DFT results

ordered In0.2Ga0.8As0.6Sb0.4 (0 1 0) (space group Imm2, no. 44), 8.5 Å film by DFT (PBE) -> E_surf 0.46 J m⁻²
θ-Al2O3 (1 0 0) (space group C2/m, no. 12), 11.5 Å film by rigid-ion Morse (force field) -> E_surf 1.72 J m⁻²; vs experimental value: Al2O3 (phase not stated): mean surface energy = 0.905 J/m² (polycrystal)